Computed values

Calculations on SrPbCdO2Br2 in Cm, No. 8 with r2SCAN+rVV10 (remark: doubtful) yield a directionally averaged hole effective mass (harmonic mean) of 1.930 m₀. Calculations on Ba2BN2Cl in R-3m with r2SCAN (remark: doubtful) yield a directionally averaged hole effective mass (harmonic mean) of 2.635 m₀. With PBEsol, we obtain for Na2YBiTe3Se in Pm, No. 6 a directionally averaged hole effective mass (harmonic mean) of 0.550 m₀, a Hill-averaged shear modulus GH of 18.66 GPa, a Hill-averaged Young's modulus of 46.89 GPa, a max. Γ phonon freq. (computed cell) of 178.9 cm⁻¹, a formation energy referenced to the P2/m phases of Na2YBiSe4 and Na2YBiTe4 of 3.912 meV/atom and a Poisson's ratio (Voigt–Reuss–Hill average) of 0.256. Calculations on MgCdZnSe3 in R3m with r2SCAN+rVV10 yield a directionally averaged hole effective mass (harmonic mean) of 0.386 m₀. Calculations on LiSrSb in P-6m2, No. 187 with r2SCAN yield a directionally averaged hole effective mass (harmonic mean) of 0.414 m₀. With r2SCAN, we obtain for Cs2LiAlH6 in P-3m1, No. 164 (remark: doubtful) a directionally averaged hole effective mass (harmonic mean) of 1.187 m₀. With r2SCAN+D3(BJ)-ATM, we obtain for SbTaO4 in Pnc2 (remark: doubtful) a directionally averaged hole effective mass (harmonic mean) of 7.136 m₀. With r2SCAN+rVV10, we obtain for ordered W0.5Mo0.5S0.5Se1.5 in Pmn21, No. 31 a directionally averaged hole effective mass (harmonic mean) of 0.876 m₀. With r2SCAN+D3(BJ), we obtain for CuCNO in P63mc, No. 186 (remark: doubtful) a directionally averaged hole effective mass (harmonic mean) of 2.073 m₀. With r2SCAN, we obtain for HgInPSe in R3m (remark: doubtful: the gap is so narrow that the bands may be inverted) a directionally averaged hole effective mass (harmonic mean) of 0.077 m₀. With PBEsol, we obtain for LaHfSbO6 in P312, No. 149 (remark: doubtful) a directionally averaged hole effective mass (harmonic mean) of 6.229 m₀. With rVV10, we obtain for ordered SbSe0.5S1.5 in Cm, No. 8 a directionally averaged hole effective mass (harmonic mean) of 0.399 m₀, a Hill-averaged shear modulus GH of 9.35 GPa, a Hill-averaged Young's modulus of 25.15 GPa, a max. Γ phonon freq. (computed cell) of 341.1 cm⁻¹, a formation energy referenced to the C2/m phases of SbSe2 and SbS2 of -5.173 meV/atom and a Poisson's ratio (Voigt–Reuss–Hill average) of 0.346. With TASK, we obtain for ordered Ga0.4Al0.6P0.8As0.2 in Imm2, No. 44 a directionally averaged hole effective mass (harmonic mean) of 0.316 m₀. With AM05, we obtain for NaInS2 in P3m1, No. 156 (remark: doubtful) a directionally averaged hole effective mass (harmonic mean) of 0.716 m₀. Calculations on Cd2Mg3S3Se2 in R3m with LDA yield a directionally averaged hole effective mass (harmonic mean) of 0.374 m₀, a Hill-averaged shear modulus GH of 15.52 GPa, a Hill-averaged Young's modulus of 42.82 GPa, a second-order elastic constant C11 of 83.79 GPa and a second-order elastic constant C12 of 52.57 GPa. Calculations on CuAuC8N6 in Cm, No. 8 with PBEsol+D3 (remark: doubtful) yield a directionally averaged hole effective mass (harmonic mean) of 2.233 m₀. Calculations on ordered TcAs1.5P2.5 in P1, No. 1 with r2SCAN yield a directionally averaged hole effective mass (harmonic mean) of 0.482 m₀. With r2SCAN, we obtain for Sn2PbSiO8 in Imm2 a directionally averaged hole effective mass (harmonic mean) of 1.510 m₀. Calculations on ordered BaSrTiSe2.5S1.5 in P1, No. 1 with r2SCAN (remark: doubtful) yield a directionally averaged hole effective mass (harmonic mean) of 1.326 m₀. Calculations on ordered Cd0.8Zn0.2S0.6Se0.4 in Imm2, No. 44 with PBEsol yield a directionally averaged hole effective mass (harmonic mean) of 0.252 m₀, a Hill-averaged shear modulus GH of 18.91 GPa, a Hill-averaged Young's modulus of 51.28 GPa, a Poisson's ratio (Voigt–Reuss–Hill average) of 0.356 and an isotropic aggregate VP of 4.042 km/s. With MS1, we obtain for ScBa2TaO6 in Amm2, No. 38 (remark: doubtful) a directionally averaged hole effective mass (harmonic mean) of 1.692 m₀. Calculations on BaFeSO6 in P312, No. 149 with r2SCAN (remark: doubtful) yield a directionally averaged hole effective mass (harmonic mean) of 3.051 m₀. Calculations on ordered PbS0.75Se0.25 in I4/mmm, No. 139 with LDA yield a directionally averaged hole effective mass (harmonic mean) of 0.115 m₀. With PBEsol, we obtain for ordered In0.2Ga0.8Sb0.4P0.6 in Cm, No. 8 a directionally averaged hole effective mass (harmonic mean) of 0.083 m₀, a Hill-averaged shear modulus GH of 38.31 GPa, a Hill-averaged Young's modulus of 96.11 GPa, a max. Γ phonon freq. (computed cell) of 354.5 cm⁻¹, a formation energy referenced to the Imm2 phases of InGa4Sb5 and InGa4P5 of 39.84 meV/atom and a Poisson's ratio (Voigt–Reuss–Hill average) of 0.255.